amorphous SiO2 surface bearing 4.1 OH groups per nm², reaction O-[C3H9Si]* + RuCpEt(CO)2 → O-Ru(C5H5)(CO)2* + [C3H9Si]Et (RuCpEt(CO)2 = dicarbonyl(cyclopentadienyl)(ethyl)ruthenium) at a full inhibitor layer of (dimethylamino)trimethylsilane (bound by SiMe3(NMe2) + H* → SiC3H9* + C2H7N; 2.8 per nm²), A = 1.45 nm², P = 10 Pa by transition-state theory on optB88-vdW//r2SCAN+rVV10 (remark: not checked against measurements; from a constrained structure, not a true saddle; one patch of a glass that a learned potential made; the final products' energy is unknown; the slab has a lower form; with estimated vibrations) -> log10 of the net rate per site in s⁻¹, ignoring competing reactions (150 °C) -39.4, log10 of the net rate per site in s⁻¹, ignoring competing reactions (250 °C) -32.1, log10 of the net rate per site in s⁻¹, ignoring competing reactions (350 °C) -27.1